Compound; Symmetry; Case; Method; Result
Cd4HgO5; I4/m; (001) face, thickness t = 4.7 Å; GGA-PBEsol; near-Fermi-level density of states (DOS, window half-width ≈ 0.2 eV) 0.205 states/eV per atom
Co3Ni2Ru2; Cm; (010) face, thickness t = 7.1 Å; GGA-PBEsol; "near-Fermi-level density of states (DOS, window half-width ≈ 0.2 eV) 1.573 states/eV per atom; spin polarisation of the electronic states near the Fermi level -16.42 %; maximum spin magnetic moment on a single atom 1.645 μB"
Mg3Sc4Rh; P4/mmm; -; HSE06; "near-Fermi-level density of states (DOS, window half-width ≈ 0.2 eV) 0.470 states/eV per atom; maximum spin magnetic moment on a single atom 0.150 μB"
orthorhombic BCr2; -; (010) face, thickness t = 3.6 Å; LDA; near-Fermi-level density of states (DOS, window half-width ≈ 0.2 eV) 1.004 states/eV per atom